DFT results

| Formula | Space group | System | Theory | Magnetic moment per atom [μ_B/atom] |
|---|---|---|---|---|
| Fe3CoNi2 | P4/mmm | +2% biaxial strain in the (001) plane, other dimensions held | DFT-PBE | 1.8 |
| Ni2AgCu | Fm-3m | - | WC | 0.1 |
| EuCrC3 | Pmma | - | PBE+U | 1.4 |
| Fe$_{2}$InP | P2$_{1}$ | - | DFT-PBEsol | 0.5 |
| Ba$_{2}$RuNbO$_{6}$ | P4/mmm | under biaxial strain of +3% in the (110) plane, other dimensions fixed | DFT (LDA) | 0.1 |
| Fe2CoNi | Pmmm | - | DFT (LDA) | 1.5 |
| Hf$_{2}$TiWO$_{8}$ | Pmmm | ε_[100] = +2.4%, uniaxial | DFT-HSE06 | 0.2 |
| CsZnVO4 | Pna21 | - | DFT-r2SCAN | 0.0 |
| MnCoPd$_{3}$Ni$_{3}$ | P$\bar{4}$m2 | - | DFT-r2SCAN | 1.1 |
| CrTiCN | Cm | - | revPBE | 0.0 |
| Mn$_{4}$NiP | Pccm | - | DFT-PBE | 0.0 |
| nickeline (NiAs) | P63/mmc | on the lattice of MnAs | DFT-r2SCAN | 0.0 |